Q: What does r2SCAN+rVV10 give for the etch step (*Si)(*SiH)SiF2 + F(g) → (*SiH)SiF3 + *Si• (F• breaking the Si-Si back bond; once the site has reacted with 1 HF) on H-terminated Si(110) with one H per top-layer Si atom (1.25 nm² cell)?
A: The product-state length of the new Si-F bond is 1.58 angstrom.

Task: estimate the r2SCAN+rVV10 result for the etch step (*O)3SiCl + HF(g) + H2O(g) → (*O)2SiClF + *OH + H2O(g) (HF breaking the Si-O back bond, with H2O as the proton's relay) on α-cristobalite SiO2(101) with 4.9 single silanols per nm² (1.63 nm² cell).
Answer: final-state length of the newly formed Si–F bond 1.59 angstrom and final-state length of the newly formed O–H bond 0.96 angstrom

Q: What does r2SCAN+rVV10 give for the etch step (*N)3Si(NH2) + HF(g) → (*N)2SiF(NH2) + *NH (HF breaking the Si-N back bond, with a neighbouring group of the surface as the proton's relay) on amorphous Si3N4 with 4.3 NH2 and 4.3 NH per nm² (at the Si that starts bonded to N at 1.73, N at 1.73, N at 1.79 and N at 1.79 Å, whose 1.79 Å bond breaks, 1.16 nm² cell) (remark: its edge-sharing tetrahedra may be unusually reactive; one patch of a glass that a learned potential made; one site of one small amorphous model; the surface is metastable, as it has a lower form)?
A: The final-state length of the newly formed Si–F bond is 1.60 angstrom, the length of the new N-H bond in the product (shorter of two) is 1.01 Å and the length of the new N-H bond in the product (longer of two) is 1.01 Å.